Task: estimate the hybrid DFT (HSE06) result for V2O5 (Cc).
Answer: E_form -2.37 eV/atom
Experiment gives V2O5 (Pmmn) a formation enthalpy of -373 kcal/mol (298 K).

Task: estimate the MS-PBEl result for MgCd2HgS4 (Pm).
Answer: E_form -0.68 eV/atom

Q: What does DFT (r2SCAN) give for Co4Ni2Al5In (I4/mmm)?
A: The E_form is -0.41 eV/atom.

Q: What does WC give for BaAlCu2 (R3m)?
A: The E_form is -0.14 eV/atom.

Task: estimate the SCAN+rVV10 result for SrHOBr (P6_3mc).
Answer: E_form -2.31 eV/atom

Q: What does r2SCAN+SOC give for Sc2Pd2LiAu (Amm2)?
A: The E_form is -0.75 eV/atom.

Task: estimate the hybrid DFT (HSE06) result for CoV (Pm-3m).
Answer: E_form -0.30 eV/atom

Q: What does SevenNet-0+D3(BJ) (machine-learned potential) give for HfSe2 (P2_1/c)?
A: The E_form is -1.25 eV/atom.